Relaxed structures from a DFT study of N on Ge's site at the Lomer edge dislocation in Ge (Fd-3m)

They can include metastable forms and reference structures, such as a clean host or a free molecule. Learned potentials proposed many of the starting structures, and made any amorphous part.

The defect in the dipole's cell (Ge559N, charge +1), relaxed in r2SCAN:
560
Lattice="19.962 -20.1924 -2.0262 19.9653 20.1924 1.9898 0 0 16.0607" pbc="T T T"
Ge 20.049 -18.037 -0.018
Ge 18.168 -16.554 -0.017
Ge 22.154 -16.593 -0.021
Ge 20.488 -12.273 -0.018
Ge 24.502 -12.271 -0.023
Ge 16.583 -12.215 -0.013
Ge 12.653 -12.087 -0.009
Ge 10.637 -10.761 -0.008
Ge 14.658 -10.766 -0.013
Ge 18.556 -10.796 -0.016
Ge 22.498 -10.822 -0.023
Ge 26.573 -10.848 -0.026
Ge 8.645 -6.774 -0.009
Ge 12.64 -6.772 -0.012
Ge 16.516 -6.609 -0.015
Ge 20.392 -6.493 -0.02
Ge 24.426 -6.452 -0.024
Ge 28.56 -6.307 -0.027
Ge 32.662 -6.307 -0.03
Ge 10.643 -5.474 -0.009
Ge 6.79 -5.257 -0.011
Ge 14.504 -5.264 -0.013
Ge 18.353 -5.057 -0.018
Ge 22.333 -5.034 -0.021
Ge 26.399 -4.956 -0.025
Ge 34.81 -4.953 -0.03
Ge 30.608 -4.774 -0.027
Ge 9.399 -1.308 -0.01
Ge 11.891 -1.306 -0.011
Ge 5.635 -0.828 -0.007
Ge 15.653 -0.819 -0.016
Ge 1.61 -0.748 0.003
Ge 19.685 -0.745 -0.018
Ge 23.725 -0.692 -0.021
Ge 37.497 -0.697 -0.034
Ge 27.827 -0.551 -0.025
Ge 33.383 -0.553 -0.031
Ge 19.686 -19.448 1.988
Ge 22.335 -15.159 1.987
Ge 18.354 -15.137 1.991
Ge 20.392 -13.702 1.988
Ge 24.425 -13.739 1.984
Ge 16.515 -13.587 1.995
Ge 10.607 -9.423 1.998
Ge 14.645 -9.425 1.994
Ge 18.552 -9.401 1.992
Ge 22.5 -9.37 1.986
Ge 26.582 -9.344 1.982
Ge 30.641 -9.334 1.979
Ge 8.575 -8.1 2
Ge 12.633 -8.103 1.996
Ge 16.576 -7.98 1.993
Ge 20.484 -7.921 1.988
Ge 24.505 -7.92 1.983
Ge 28.602 -7.825 1.98
Ge 10.644 -4.171 1.998
Ge 6.874 -3.902 1.999
Ge 14.419 -3.902 1.995
Ge 18.17 -3.64 1.989
Ge 22.153 -3.6 1.986
Ge 26.267 -3.494 1.982
Ge 34.945 -3.492 1.976
Ge 30.607 -3.237 1.979
Ge 8.874 -2.595 1.998
Ge 12.417 -2.596 1.996
Ge 5.194 -2.22 2.003
Ge 16.097 -2.217 1.991
Ge 20.047 -2.154 1.989
Ge 24.068 -2.111 1.986
Ge 37.139 -2.107 1.973
Ge 28.236 -1.967 1.983
Ge 32.973 -1.967 1.977
Ge 8.275 1.971 2.001
Ge 13.02 1.977 1.994
Ge 4.109 2.112 2.006
Ge 17.188 2.115 1.99
Ge 21.207 2.157 1.987
Ge 25.155 2.224 1.985
Ge 36.063 2.212 1.975
Ge 28.83 2.611 1.98
Ge 32.376 2.6 1.981
Ge 10.647 3.242 1.998
Ge 6.306 3.498 2.002
Ge 14.993 3.503 1.994
Ge 19.103 3.604 1.99
Ge 23.082 3.644 1.987
Ge 26.825 3.917 1.982
Ge 34.383 3.897 1.978
Ge 30.607 4.178 1.98
Ge 8.627 7.829 2
Ge 12.683 7.833 2
Ge 20.772 7.917 1.98
Ge 16.789 7.971 2.027
Ge 24.625 8.042 2.02
Ge 28.587 8.112 1.985
Ge 10.655 9.338 1.998
Ge 14.701 9.354 1.998
Ge 18.824 9.43 2.012
Ge 26.58 9.438 1.984
Ge 22.625 9.48 2.014
Ge 24.746 13.592 1.978
Ge 16.823 13.748 1.991
Ge 18.945 15.084 2.066
Ge 22.857 15.064 2.05
Ge 20.842 13.503 2.253
Ge 20.049 -18.042 3.996
Ge 18.169 -16.556 3.998
Ge 22.152 -16.594 3.994
Ge 20.487 -12.275 3.997
Ge 24.501 -12.272 3.992
Ge 16.583 -12.215 4.002
Ge 12.655 -12.09 4.004
Ge 10.638 -10.762 4.004
Ge 14.658 -10.765 4.002
Ge 18.556 -10.796 4
Ge 22.498 -10.823 3.993
Ge 26.573 -10.848 3.99
Ge 8.644 -6.774 4.008
Ge 12.639 -6.772 4.003
Ge 16.515 -6.609 4
Ge 20.391 -6.493 3.995
Ge 24.426 -6.453 3.991
Ge 28.56 -6.307 3.988
Ge 32.663 -6.307 3.985
Ge 10.642 -5.474 4.003
Ge 6.79 -5.257 4.009
Ge 14.504 -5.264 4.001
Ge 18.353 -5.058 3.997
Ge 22.333 -5.035 3.994
Ge 26.399 -4.957 3.989
Ge 34.811 -4.953 3.982
Ge 30.608 -4.775 3.985
Ge 9.399 -1.308 4.006
Ge 11.891 -1.307 4.004
Ge 5.635 -0.828 4.012
Ge 15.653 -0.82 3.999
Ge 1.61 -0.748 4.01
Ge 19.685 -0.746 3.997
Ge 23.725 -0.693 3.994
Ge 37.497 -0.697 3.98
Ge 27.827 -0.552 3.99
Ge 33.384 -0.553 3.985
Ge 7.864 0.555 4.009
Ge 13.427 0.56 4.001
Ge 3.765 0.693 4.013
Ge 17.53 0.696 3.997
Ge 21.569 0.748 3.994
Ge 25.599 0.825 3.992
Ge 35.616 0.817 3.985
Ge 29.354 1.319 3.987
Ge 31.847 1.314 3.988
Ge 10.649 4.778 4.006
Ge 6.438 4.959 4.01
Ge 14.862 4.968 4.001
Ge 18.925 5.039 3.997
Ge 22.898 5.063 3.993
Ge 26.739 5.28 3.989
Ge 34.471 5.26 3.986
Ge 30.607 5.479 3.987
Ge 8.597 6.31 4.007
Ge 12.702 6.312 4.004
Ge 16.84 6.464 4
Ge 20.863 6.499 3.996
Ge 24.724 6.627 3.99
Ge 28.609 6.778 3.989
Ge 32.606 6.772 3.986
Ge 14.765 10.849 4.003
Ge 26.509 10.771 3.991
Ge 19.027 10.996 3.997
Ge 22.438 11.002 3.99
N 20.78 12.244 3.998
Ge 24.574 12.25 3.99
Ge 16.863 12.307 4.002
Ge 12.721 12.37 4.004
Ge 23.09 16.545 3.994
Ge 19.098 16.605 4
Ge 21.214 18.032 3.997
Ge 20.841 13.505 5.741
Ge 18.945 15.084 5.932
Ge 22.857 15.066 5.938
Ge 19.685 -19.459 5.999
Ge 22.334 -15.162 6.003
Ge 18.354 -15.141 6.007
Ge 20.391 -13.704 6.004
Ge 24.425 -13.74 5.999
Ge 16.514 -13.589 6.011
Ge 10.644 -9.428 6.014
Ge 14.66 -9.425 6.01
Ge 18.557 -9.4 6.007
Ge 22.498 -9.37 6.001
Ge 26.57 -9.343 5.997
Ge 30.61 -9.334 5.994
Ge 8.631 -8.102 6.016
Ge 12.656 -8.102 6.011
Ge 16.585 -7.979 6.008
Ge 20.486 -7.92 6.004
Ge 24.5 -7.92 5.999
Ge 28.583 -7.826 5.996
Ge 10.639 -4.173 6.012
Ge 6.871 -3.903 6.017
Ge 14.417 -3.903 6.01
Ge 18.169 -3.641 6.004
Ge 22.153 -3.601 6.001
Ge 26.268 -3.494 5.997
Ge 34.953 -3.499 5.99
Ge 30.61 -3.24 5.994
Ge 8.87 -2.594 6.014
Ge 12.414 -2.599 6.011
Ge 5.167 -2.247 6
Ge 16.096 -2.218 6.006
Ge 20.047 -2.154 6.004
Ge 37.174 -2.16 5.957
Ge 24.068 -2.111 6.001
Ge 28.237 -1.968 5.997
Ge 32.979 -1.972 5.99
Ge 8.275 1.97 6.017
Ge 13.02 1.977 6.008
Ge 4.108 2.111 6.021
Ge 17.188 2.115 6.004
Ge 21.207 2.157 6.001
Ge 25.155 2.223 5.998
Ge 36.063 2.214 5.99
Ge 28.831 2.61 5.995
Ge 32.376 2.6 5.996
Ge 10.647 3.242 6.013
Ge 6.305 3.496 6.016
Ge 14.993 3.503 6.007
Ge 19.103 3.604 6.004
Ge 23.082 3.644 6.001
Ge 26.826 3.916 5.995
Ge 34.381 3.898 5.995
Ge 30.607 4.178 5.995
Ge 8.627 7.829 6.014
Ge 12.683 7.833 6.009
Ge 20.774 7.918 6.009
Ge 16.79 7.971 5.973
Ge 24.627 8.04 5.962
Ge 28.588 8.111 5.993
Ge 10.655 9.338 6.012
Ge 14.702 9.354 6.009
Ge 18.825 9.431 5.982
Ge 26.582 9.438 5.997
Ge 22.629 9.48 5.964
Ge 24.746 13.592 6.002
Ge 16.823 13.747 6.012
Ge 20.76 12.249 7.93
Ge 20.049 -18.053 8.013
Ge 18.168 -16.565 8.013
Ge 22.152 -16.601 8.009
Ge 20.487 -12.274 8.012
Ge 24.499 -12.273 8.007
Ge 16.585 -12.215 8.017
Ge 12.659 -12.089 8.019
Ge 10.645 -10.764 8.021
Ge 14.661 -10.766 8.017
Ge 18.557 -10.796 8.014
Ge 22.497 -10.823 8.008
Ge 26.568 -10.848 8.005
Ge 8.649 -6.772 8.024
Ge 12.642 -6.771 8.019
Ge 16.517 -6.608 8.016
Ge 20.392 -6.492 8.011
Ge 24.425 -6.452 8.007
Ge 28.556 -6.307 8.003
Ge 32.658 -6.307 8.001
Ge 10.645 -5.472 8.021
Ge 6.784 -5.266 8.023
Ge 14.506 -5.263 8.018
Ge 18.354 -5.057 8.013
Ge 22.333 -5.034 8.01
Ge 26.398 -4.956 8.006
Ge 34.816 -4.959 7.998
Ge 30.606 -4.774 8.002
Ge 9.398 -1.309 8.022
Ge 11.89 -1.308 8.018
Ge 1.613 -0.758 8.025
Ge 5.622 -0.842 8.014
Ge 15.653 -0.82 8.013
Ge 19.685 -0.746 8.011
Ge 23.725 -0.693 8.008
Ge 37.513 -0.73 7.978
Ge 27.828 -0.552 8.005
Ge 33.386 -0.559 7.998
Ge 7.856 0.549 8.021
Ge 13.427 0.559 8.015
Ge 3.762 0.689 8.026
Ge 17.53 0.697 8.011
Ge 21.569 0.749 8.008
Ge 25.599 0.825 8.006
Ge 35.628 0.795 7.985
Ge 29.356 1.317 8.001
Ge 31.85 1.31 8.002
Ge 10.651 4.779 8.02
Ge 6.438 4.958 8.024
Ge 14.872 4.981 8.004
Ge 18.922 5.041 8.009
Ge 22.901 5.062 8.007
Ge 26.724 5.295 7.989
Ge 34.47 5.256 8.005
Ge 30.603 5.481 8.001
Ge 8.597 6.31 8.021
Ge 12.704 6.315 8.017
Ge 16.852 6.487 7.996
Ge 20.865 6.492 8.016
Ge 24.705 6.651 7.981
Ge 28.604 6.781 8.002
Ge 32.605 6.771 8.002
Ge 18.756 10.817 8.022
Ge 22.694 10.793 8.015
Ge 26.59 10.771 8.008
Ge 14.687 10.853 8.019
Ge 24.664 12.214 8.005
Ge 16.757 12.272 8.015
Ge 12.672 12.368 8.019
Ge 19.149 16.531 7.98
Ge 23.046 16.5 7.977
Ge 21.209 18.027 8.001
Ge 19.685 -19.459 10.027
Ge 22.334 -15.163 10.016
Ge 18.355 -15.142 10.02
Ge 20.392 -13.704 10.017
Ge 24.424 -13.74 10.014
Ge 16.517 -13.59 10.022
Ge 10.647 -9.428 10.028
Ge 14.662 -9.426 10.024
Ge 18.558 -9.4 10.022
Ge 22.497 -9.37 10.016
Ge 26.569 -9.344 10.012
Ge 30.607 -9.334 10.009
Ge 8.634 -8.104 10.03
Ge 12.658 -8.102 10.026
Ge 16.586 -7.979 10.023
Ge 20.486 -7.92 10.019
Ge 24.499 -7.92 10.014
Ge 28.581 -7.826 10.011
Ge 10.646 -4.17 10.029
Ge 6.871 -3.905 10.03
Ge 14.419 -3.9 10.026
Ge 18.171 -3.639 10.02
Ge 22.154 -3.599 10.017
Ge 26.268 -3.492 10.013
Ge 34.95 -3.498 10.007
Ge 30.607 -3.238 10.01
Ge 8.872 -2.596 10.029
Ge 12.417 -2.594 10.027
Ge 5.186 -2.226 10.033
Ge 16.098 -2.216 10.022
Ge 20.048 -2.152 10.02
Ge 24.069 -2.108 10.017
Ge 37.151 -2.123 10.003
Ge 28.237 -1.966 10.013
Ge 32.977 -1.972 10.008
Ge 8.269 1.964 10.031
Ge 13.023 1.981 10.018
Ge 4.109 2.105 10.036
Ge 17.188 2.116 10.018
Ge 21.207 2.16 10.015
Ge 25.158 2.224 10.013
Ge 36.073 2.185 10.006
Ge 28.828 2.616 10.003
Ge 32.374 2.596 10.01
Ge 10.647 3.24 10.027
Ge 6.304 3.495 10.031
Ge 14.997 3.51 10.015
Ge 19.102 3.606 10.017
Ge 23.085 3.645 10.015
Ge 26.821 3.924 10
Ge 34.389 3.881 10.008
Ge 30.608 4.18 10.008
Ge 8.621 7.828 10.029
Ge 12.673 7.83 10.026
Ge 16.754 7.925 10.023
Ge 20.766 7.92 10.02
Ge 24.665 7.987 10.013
Ge 28.596 8.108 10.012
Ge 10.646 9.337 10.028
Ge 14.685 9.348 10.026
Ge 18.756 9.368 10.028
Ge 22.692 9.399 10.021
Ge 26.591 9.429 10.014
Ge 24.738 13.584 10.013
Ge 16.827 13.738 10.024
Ge 20.86 13.698 9.978
Ge 18.92 15.149 10.016
Ge 22.892 15.126 10.011
Ge 20.049 -18.042 12.03
Ge 18.17 -16.557 12.029
Ge 22.153 -16.595 12.025
Ge 20.488 -12.275 12.026
Ge 24.499 -12.272 12.021
Ge 16.586 -12.217 12.031
Ge 12.661 -12.093 12.032
Ge 10.647 -10.767 12.034
Ge 14.662 -10.767 12.031
Ge 18.557 -10.797 12.029
Ge 22.497 -10.823 12.023
Ge 26.568 -10.848 12.02
Ge 8.649 -6.773 12.036
Ge 12.642 -6.771 12.034
Ge 16.517 -6.608 12.031
Ge 20.392 -6.492 12.026
Ge 24.425 -6.452 12.021
Ge 28.556 -6.307 12.018
Ge 32.658 -6.307 12.015
Ge 10.645 -5.473 12.036
Ge 6.784 -5.266 12.037
Ge 14.506 -5.263 12.033
Ge 18.354 -5.056 12.028
Ge 22.333 -5.034 12.024
Ge 26.398 -4.956 12.02
Ge 34.816 -4.959 12.015
Ge 30.606 -4.774 12.017
Ge 9.4 -1.307 12.035
Ge 11.893 -1.301 12.035
Ge 1.613 -0.759 12.05
Ge 15.654 -0.818 12.029
Ge 19.686 -0.743 12.027
Ge 23.725 -0.689 12.025
Ge 37.511 -0.729 12.028
Ge 33.381 -0.555 12.016
Ge 27.828 -0.549 12.021
Ge 7.857 0.55 12.042
Ge 13.432 0.567 12.031
Ge 3.763 0.689 12.047
Ge 17.53 0.7 12.027
Ge 21.569 0.754 12.025
Ge 25.601 0.829 12.023
Ge 35.626 0.796 12.026
Ge 29.347 1.329 12.018
Ge 31.843 1.314 12.02
Ge 10.647 4.777 12.034
Ge 6.436 4.957 12.039
Ge 14.857 4.962 12.031
Ge 18.919 5.036 12.027
Ge 22.9 5.06 12.024
Ge 26.744 5.272 12.019
Ge 34.474 5.254 12.012
Ge 30.609 5.478 12.017
Ge 8.595 6.309 12.037
Ge 12.698 6.311 12.034
Ge 16.829 6.455 12.029
Ge 20.861 6.491 12.026
Ge 24.733 6.614 12.02
Ge 28.61 6.776 12.019
Ge 32.61 6.768 12.012
Ge 18.757 10.825 12.029
Ge 22.696 10.799 12.021
Ge 26.594 10.769 12.021
Ge 14.683 10.851 12.033
Ge 24.669 12.214 12.021
Ge 16.753 12.272 12.032
Ge 20.766 12.27 12.026
Ge 12.669 12.367 12.034
Ge 23.08 16.544 12.025
Ge 19.112 16.583 12.03
Ge 21.208 18.034 12.027
Ge 5.623 -0.842 12.052
Ge 19.685 -19.448 14.038
Ge 22.335 -15.159 14.033
Ge 18.354 -15.136 14.037
Ge 20.392 -13.702 14.034
Ge 24.425 -13.738 14.029
Ge 16.514 -13.587 14.039
Ge 10.645 -9.429 14.042
Ge 14.661 -9.427 14.039
Ge 18.557 -9.401 14.037
Ge 22.498 -9.37 14.03
Ge 26.57 -9.343 14.027
Ge 30.61 -9.334 14.024
Ge 8.632 -8.104 14.043
Ge 12.656 -8.103 14.04
Ge 16.585 -7.98 14.037
Ge 20.486 -7.921 14.033
Ge 24.5 -7.92 14.029
Ge 28.583 -7.826 14.026
Ge 10.641 -4.171 14.044
Ge 6.872 -3.902 14.041
Ge 14.418 -3.901 14.041
Ge 18.17 -3.639 14.035
Ge 22.153 -3.599 14.032
Ge 26.268 -3.493 14.028
Ge 34.952 -3.498 14.024
Ge 30.609 -3.239 14.025
Ge 8.871 -2.593 14.042
Ge 12.415 -2.596 14.042
Ge 16.097 -2.216 14.037
Ge 20.047 -2.153 14.035
Ge 37.174 -2.159 14.049
Ge 24.068 -2.109 14.032
Ge 28.237 -1.966 14.028
Ge 32.978 -1.971 14.024
Ge 8.275 1.971 14.046
Ge 13.023 1.982 14.044
Ge 17.187 2.116 14.037
Ge 21.206 2.161 14.034
Ge 25.156 2.224 14.032
Ge 36.062 2.215 14.022
Ge 28.825 2.617 14.032
Ge 32.374 2.601 14.027
Ge 10.648 3.243 14.044
Ge 6.305 3.497 14.047
Ge 14.997 3.51 14.046
Ge 19.101 3.605 14.036
Ge 23.084 3.645 14.033
Ge 26.819 3.925 14.038
Ge 34.381 3.898 14.023
Ge 30.605 4.181 14.027
Ge 8.621 7.828 14.044
Ge 12.673 7.83 14.042
Ge 16.754 7.925 14.037
Ge 20.766 7.92 14.029
Ge 24.665 7.987 14.029
Ge 28.597 8.107 14.027
Ge 10.646 9.337 14.043
Ge 14.685 9.348 14.041
Ge 18.756 9.368 14.028
Ge 22.692 9.399 14.021
Ge 26.591 9.429 14.028
Ge 24.738 13.583 14.028
Ge 16.827 13.738 14.041
Ge 18.92 15.149 14.043
Ge 22.893 15.126 14.039
Ge 5.168 -2.247 14.066
Ge 4.108 2.111 14.052
Ge 20.86 13.699 14.077
Ge 13.427 0.56 16.047
Ge 17.529 0.697 16.043
Ge 21.569 0.75 16.04
Ge 25.599 0.826 16.039
Ge 35.616 0.816 16.025
Ge 29.355 1.32 16.034
Ge 31.847 1.314 16.034
Ge 18.922 5.041 16.045
Ge 22.901 5.062 16.041
Ge 26.723 5.297 16.049
Ge 34.468 5.261 16.032
Ge 30.602 5.482 16.035
Ge 20.864 6.491 16.034
Ge 28.604 6.782 16.038
Ge 32.604 6.773 16.033
Ge 18.755 10.817 16.035
Ge 22.694 10.794 16.026
Ge 26.591 10.771 16.034
Ge 14.687 10.853 16.048
Ge 24.665 12.215 16.036
Ge 16.756 12.272 16.049
Ge 12.672 12.368 16.049
Ge 7.864 0.556 16.054
Ge 3.765 0.693 16.06
Ge 10.651 4.78 16.052
Ge 6.438 4.96 16.055
Ge 14.872 4.981 16.059
Ge 8.598 6.311 16.053
Ge 12.704 6.315 16.052
Ge 16.852 6.487 16.063
Ge 24.704 6.652 16.06
Ge 20.76 12.249 16.123
Ge 19.149 16.531 16.08
Ge 23.046 16.499 16.073
Ge 21.21 18.026 16.054
